| Formula | Symmetry | System | Theory | Result |
|---|---|---|---|---|
| Rh2CuSi | Fm-3m, cubic | point defect Ru(Rh), sublattice concentration 1/16 | SG4 | DOS within ~0.4 eV of EF 0.553 states/eV per atom |
| Pb2Sn3HgTe6 | P-1 | neutral Te vacancy (next to 2 Hg, 1 Pb and 3 Sn), 36-atom cell | HSE06 | DOS within ~0.4 eV of EF 0.232 states/eV per atom |
| ordered Hf0.5Ti2.5NbN4 | I4/mmm, tetragonal | - | AM05 | DOS within ~0.4 eV of EF 0.422 states/eV per atom |
| YScCu2Ga2 | P-3m1, trigonal | point defect Ta(Sc), sublattice concentration 1/6 | r2SCAN+SOC | DOS within ~0.4 eV of EF 0.504 states/eV per atom |
| MgIr2In | Fm-3m | Cd substituting for Mg, 1 in 8 | LDA | DOS within ~0.4 eV of EF 0.376 states/eV per atom |
| moncheite (platinum ditelluride) | - | - | HSE06 | DOS within ~0.4 eV of EF 0.300 states/eV per atom |
| Co7Al12 | P-1, triclinic | point defect Ga(Al) (site 4 of 6), sublattice concentration 1/24 | HSE06 | DOS within ~0.4 eV of EF 0.297 states/eV per atom |
| Sr2MnNi3Ge4 | C222, orthorhombic | point defect Ag(Ni) (5-fold site), sublattice concentration 1/9 | WC | DOS within ~0.4 eV of EF 0.605 states/eV per atom; spin polarisation near the Fermi level 1.55 %; total spin magnetic moment of the cell 8.832 Bohr magnetons; maximum spin magnetic moment on a single atom 3.204 Bohr magnetons |
| NbRhNi2 | Pmmn, orthorhombic | point defect Pd(Rh), sublattice concentration 1/8 | HSE06 | DOS within ~0.4 eV of EF 0.389 states/eV per atom |
| pyrite-type iron ditelluride | - | - | PBEsol | DOS within ~0.4 eV of EF 0.977 states/eV per atom |
| PdCu6 | R-3m, rhombohedral | point defect Va(Pd)^{0}, calculated in a cell of 28 atoms | MGGAC | DOS within ~0.4 eV of EF 0.289 states/eV per atom |
| Si4CSn2Ge | Cm, monoclinic | - | PBEsol | DOS within ~0.4 eV of EF 0.216 states/eV per atom; GH 32.65 GPa; polycrystalline Young's modulus (Hill) 85.43 GPa; maximum zone-centre vibrational frequency of the computational cell 609.4 cm^-1; Voigt-Reuss-Hill Poisson ratio ν_VRH 0.308; empirical Vickers hardness estimate 4.930 GPa |
| Th5Pb4 | P63/mcm | Cd substituting for Pb (8-fold site), 1 in 16 | SCAN+rVV10 | DOS within ~0.4 eV of EF 0.799 states/eV per atom |
| LaZn3Si | Fmm2, orthorhombic | - | N12 | DOS within ~0.4 eV of EF 0.297 states/eV per atom |
| Mo4AgCuAl10 | Pmmm, orthorhombic | point defect Cu(Mo)^{0} (site 2 of 3), calculated in a cell of 32 atoms | PBEsol | DOS within ~0.4 eV of EF 0.322 states/eV per atom |
| RuIr5 | Cmmm | neutral Ru vacancy, 36-atom cell | PBEsol | DOS within ~0.4 eV of EF 0.941 states/eV per atom |